Calculated properties

Compound & Space group & System & Theory & Mean electron mass [electron masses] \\
\hline
orthorhombic ZnGeN$_2$ & Pna2$_1$ & biaxial ε$_∥$ = -2%, (001) plane & PBE & 0.18 \\